Calculated properties

AlI3* dissociation to AlI2* and I* on the Al/Co-terminated CoAl(110) surface at a preadsorbed Cl coverage of 6.6 nm⁻² (A = 0.91 nm²) was studied in harmonic transition-state theory on RPBE//rev-vdW-DF2 (remark: the saddle has no imaginary mode on a rigid slab; the layer rearranges into a higher form than its reference, and a lower one may exist; any barrier to entering the layer is left out; may be too fast, as any rise to the separated fragments isn't counted), where its log10 of the reaction probability per collision from the gas (300 °C, if the layer doesn't block it) equals -16.0.

the breakup of surface-bound Ir(CH2CHCH2)3 into adsorbed Ir(CH2CHCH2)2 and CH2CHCH2 fragments on the (211) face of iridium already carrying 7.7 CO per square nanometer (A = 1.82 nm²) was studied in harmonic transition-state theory on r2SCAN+rVV10//rev-vdW-DF2 (remark: the same calculation in rev-vdW-DF2 missed its lab check on clean surfaces' barriers; any barrier to entering the layer is left out; may be too fast, as any rise to the separated fragments isn't counted), where its log10 of the reaction probability per collision from the gas (300 °C, if the layer doesn't block it) equals 0.0.